According to r2SCAN shifted to the HSE06 gap, Hf₃Sc₄O₁₂ (P1̄) has an index of refraction at 60° to the a-axis for a wavelength of 589 nm of 2.04, an index of refraction at 30° to the a-axis for a wavelength of 589 nm of 2.07 and a 589 nm refractive index for polarization 37° off the c-axis of 2.08. At the r2SCAN shifted to the HSE06 gap level, Ru₃Zr₂Sb₂ (R3m) shows an ordinary index n_o at 589 nm (E ⊥ c) of 5.52 and a refractive index along the c axis at 589 nm of 5.50. At the r2SCAN shifted to the HSE06 gap level, AgKF₃ (Pnma) shows an index of refraction for a-polarized light (589 nm) of 2.35, a refractive index n along [010] at λ = 589 nm of 3.23 and a refractive index along the c axis at 589 nm of 2.37. At the r2SCAN+rVV10 shifted to the HSE06 gap level, RhMgCsCl₆ (P312) shows an ordinary index n_o at 589 nm (E ⊥ c) of 1.83 and a refractive index along the c axis at 589 nm of 1.80. According to r2SCAN shifted to the HSE06 gap, SnAgYS₃ (Pnma) has an index of refraction for a-polarized light (589 nm) of 3.00, a refractive index n along [010] at λ = 589 nm of 3.34 and a refractive index along the c axis at 589 nm of 3.62. At the r2SCAN+rVV10 shifted to the HSE06 gap level, C₁₈H₂₆ (P1̄) shows a RI at 589 nm (vibration direction 8° from b) of 1.61, an index of refraction at 18° to the a-axis for a wavelength of 589 nm of 1.76 and a refractive index n for 589 nm light polarised almost normal to the a–b plane of 1.87. According to r2SCAN shifted to the HSE06 gap, PbCaLi₂F₈ (I4̄) has an ordinary index n_o at 589 nm (E ⊥ c) of 1.55 and a refractive index along the c axis at 589 nm of 1.58. At the r2SCAN shifted to the HSE06 gap level, TlK₆F₁₂ (R3̄) shows an ordinary index n_o at 589 nm (E ⊥ c) of 1.46 and a refractive index along the c axis at 589 nm of 1.44. According to r2SCAN+U shifted to the HSE06 gap, Fe₃TiSb₂P₆O₂₄ (P1) has a RI at 589 nm (vibration direction 25° from b) of 1.91, an index of refraction at 52° to the a-axis for a wavelength of 589 nm of 1.92 and a 589 nm refractive index for polarization 15° off the c-axis of 1.94. According to r2SCAN shifted to the HSE06 gap+SOC, MgPbI₄ (C2/m) has an index of refraction at 17° to the a-axis for a wavelength of 589 nm of 2.43, a refractive index n along [010] at λ = 589 nm of 2.57 and a 589 nm refractive index for polarization 11° off the c-axis of 2.64. At the r2SCAN shifted to the HSE06 gap level, SrC₂O₄·H₂O (P1̄) shows an index of refraction at 56° to the a-axis for a wavelength of 589 nm of 1.47, a 589 nm refractive index for polarization 17° off the c-axis of 1.58 and a RI at 589 nm (vibration direction 31° from b) of 1.66. At the r2SCAN+rVV10 shifted to the HSE06 gap level, Hg₂Rb₃Cl₇ (I4/mmm) shows an ordinary index n_o at 589 nm (E ⊥ c) of 1.92 and a refractive index along the c axis at 589 nm of 1.90.